Calculated properties

At the PBEsol on r²SCAN geometries level, Rh impurity in tungsten (space group Pm3̄n) (remark: the same calculation in r2SCAN missed its lab check on differences between solutes) shows an equilibrium vacancy-mechanism diffusion activation energy Q, measured from its lowest-energy site of 6.72 eV.